DFT results

We ran r2SCAN on a (10-11)-oriented surface of Co2Sn3Te3 (space group #148) (terminated by half a plane of Sn2Te2 over SnTe2) and found that its theoretical energy gap at the surface is 0.00 eV. We ran r2SCAN on a (0 0 1)-oriented surface of Ca2ZnN2 (space group #139) (terminated by Ca over N) and found that its theoretical energy gap at the surface is 0.64 eV. We ran r2SCAN on a (1 1 0)-oriented surface of LiSr2Al(CN2)4 (space group #15) (terminated by N over LiSrC) and found that its theoretical energy gap at the surface is 3.89 eV. When a (10-11)-oriented surface of SrAgAs (space group #194) (terminated by half a plane of Sr over Ag) is calculated with r2SCAN, the theoretical energy gap at the surface is 0.10 eV. We ran r2SCAN on a (1 1 0)-oriented surface of potassium perrhenate (space group #88) (terminated by O over O) and found that its theoretical energy gap at the surface is 4.32 eV. When a (1 0 -1)-oriented surface of Ni(VO)2(PO4)2 (space group #14) (terminated by V over 2 O) is calculated with r2SCAN+U, the theoretical energy gap at the surface is 1.22 eV. We ran r2SCAN on the (110) surface of ZnGa2O4 (space group Imma) (ending in half a plane of Ga over ZnGaO4) and found that its theoretical energy gap at the surface is 1.75 eV. When the (10-1) surface of SrMgCo2F8 (space group P2/m) (ending in F over F and 2 F) is calculated with r2SCAN+U, the theoretical energy gap at the surface is 3.77 eV. We ran r2SCAN+rVV10 on the (001) surface of beta-FeSe (space group P4/nmm) (ending in Se over 2 Fe) and found that its theoretical energy gap at the surface is 0.62 eV. When a (10-11)-oriented surface of YAgTeS (space group #166) (terminated by Te over Ag) is calculated with r2SCAN+rVV10, the theoretical energy gap at the surface is 1.62 eV. We ran r2SCAN+rVV10 on a (0 1 0)-oriented surface of ordered ZnTe0.5Se0.5 (space group #8) (terminated by Zn2TeSe over Zn2TeSe) and found that its theoretical energy gap at the surface is 1.59 eV. When a (1 0 -1)-oriented surface of boron disulfide (space group #14) (terminated by S (out of BS) over 2 S, B (out of BS), S, B, B, S and BS) is calculated with r2SCAN+rVV10, the theoretical energy gap at the surface is 2.62 eV. When a (0 0 1)-oriented surface of Tl4Nb2S11 (space group #2) (terminated by Tl over S) is calculated with r2SCAN+rVV10, the theoretical energy gap at the surface is 1.31 eV. We ran r2SCAN on the (100) surface of spinel MgRh2O4 (space group Fd-3m) (ending in half a plane of Mg over 2 O) and found that its theoretical energy gap at the surface is 0.80 eV. When a (01-12)-oriented surface of Rb2Pb(SeO4)2 (space group #166) (terminated by O over Rb) is calculated with r2SCAN, the theoretical energy gap at the surface is 4.29 eV. We ran r2SCAN on a (0 0 1)-oriented surface of mercury(II) hydroxide fluoride (space group #19) (terminated by Hg over OHF) and found that its theoretical energy gap at the surface is 1.72 eV. When a (1 0 -1)-oriented surface of NaH2AsO4·H2O (space group #11) (terminated by O over H and H) is calculated with r2SCAN+rVV10, the theoretical energy gap at the surface is 4.26 eV. When a (1 1 6)-oriented surface of In2AlSb3 (space group #119) (terminated by In2AlSb3 over In2AlSb3) is calculated with r2SCAN+rVV10, the theoretical energy gap at the surface is 0.69 eV. We ran r2SCAN+U+rVV10 on the (100) surface of Cs2MnBr4 (space group Pnma) (ending in Cs over 2 Br, Br, Mn and Cs) and found that its theoretical energy gap at the surface is 3.50 eV. We ran r2SCAN on a (0 1 1)-oriented surface of NaCa2IO6 (space group #14) (terminated by half a plane of Na over O) and found that its theoretical energy gap at the surface is 3.41 eV. We ran r2SCAN on a (1 2 3)-oriented surface of Ba6Mg7F26 (space group #71) (terminated by half a plane of F over F, 2 F, F, half a plane of F and MgF5) and found that its theoretical energy gap at the surface is 6.65 eV. When a (11-20)-oriented surface of ordered Ga0.5Al0.5Sb (space group #160) (terminated by GaAlSb2 over GaAlSb2) is calculated with r2SCAN+rVV10, the theoretical energy gap at the surface is 0.70 eV. We ran r2SCAN on the (100) surface of Sr2CuFeO3S (space group P4/nmm) (ending in Sr2CuFeO3S over Sr2CuFeO3S) and found that its theoretical energy gap at the surface is 0.62 eV. When a (0 1 0)-oriented surface of tin monoxide (space group #31) (terminated by Sn over O) is calculated with r2SCAN+rVV10, the theoretical energy gap at the surface is 1.66 eV. We ran r2SCAN on a (0 0 1)-oriented surface of KNd2CuS4 (space group #63) (terminated by half a plane of KCuS over S) (remark: 4f levels left out) and found that its theoretical energy gap at the surface is 0.55 eV. When a (1 1 1)-oriented surface of Ca2HfSnN4 (space group #10) (terminated by 2 N over Ca2HfSn) is calculated with r2SCAN, the theoretical energy gap at the surface is 1.43 eV. We ran r2SCAN on a (1 1 1)-oriented surface of bismuth niobate (space group #15) (terminated by O over O and BiO2) and found that its theoretical energy gap at the surface is 2.53 eV. When a (0 1 0)-oriented surface of Te2SeO7 (space group #31) (terminated by O over Se, 2 O and O) is calculated with r2SCAN+rVV10, the theoretical energy gap at the surface is 3.64 eV. We ran r2SCAN on a (0 1 -1)-oriented surface of PdAuF5 (space group #2) (terminated by F over F and PdAuF) and found that its theoretical energy gap at the surface is 0.56 eV. When the (11-1) surface of PbBiO(AsO4) (space group C2/m) (ending in Pb over O) is calculated with r2SCAN, the theoretical energy gap at the surface is 2.99 eV. When the (0001) surface of Li2CeP2 (space group P-3m1) (ending in Li over P) is calculated with r2SCAN, the theoretical energy gap at the surface is 0.92 eV. When a (0 0 1)-oriented surface of ytterbium tantalate (space group #13) (terminated by half a plane of O over O, YbTa, O and 2 O) is calculated with r2SCAN, the theoretical energy gap at the surface is 0.51 eV.